Simulation summary

crystal & case & method & result \\
\hline
polar orthorhombic (Pca21) Hf$_{0.5}$Zr$_{0.5}$O$_{2}$ with Ga on 6.25% of the cation sites and P on 6.25% of the cation sites & fully relaxed, single Hf$_{14}$Zr$_{14}$Ga$_{2}$P$_{2}$O$_{64}$ SQS & r2SCAN+rVV10 & mean Born dynamical charge of Ga 3.36 e; mean Born dynamical charge of Hf 5.21 e; mean Born dynamical charge of Zr 5.28 e; mean Born dynamical charge of P 4.09 e; mean Born dynamical charge of O -2.53 e \\
wz-GaN:Be,Hf with 8.33% Be and 8.33% Hf as percentages of all cation sites & fully relaxed, single Ga$_{40}$Be$_{4}$Hf$_{4}$N$_{48}$ SQS & r2SCAN+rVV10 & mean Z* of Ga normal to the c axis 2.65 e; average cc component of the Born effective charge tensor of Ga 2.79 e; mean Z* of Be normal to the c axis 1.87 e; average cc component of the Born effective charge tensor of Be 2.01 e; mean Z* of Hf normal to the c axis 3.53 e; average cc component of the Born effective charge tensor of Hf 3.98 e \\